DFT results

We ran ωB97X-D3(BJ) on gaseous HfMe(OMe)⁻ (doublet, anion of: methoxo(methyl)hafnium) and found that its charge on the Hf atom from Hirshfeld population analysis (HPA) is -0.19 e, its total Hirshfeld charge of the methyl group is -0.44 e, its Hirshfeld charge of the OMe group is -0.38 e, its Hf Hirshfeld spin population is 0.98, its Hirshfeld spin population on the methyl ligand is 0.02 and its Hirshfeld spin on the OMe ligand is 0.00.

We ran ωB97X-D3(BJ) on gaseous HfH2Cl2⁺ (doublet, rearranged, cation of: dichlorodihydridohafnium) and found that its charge on the Hf atom from Hirshfeld population analysis (HPA) is 0.90 e, its Hirshfeld (stockholder) charge of each H atom is 0.10 e, its Hirshfeld (stockholder) charge of each Cl atom is -0.05 e, its Hf Hirshfeld spin population is 0.94, its integrated spin density on each H atom (Hirshfeld partitioning) is 0.02 and its integrated spin density on each Cl atom (Hirshfeld partitioning) is 0.01.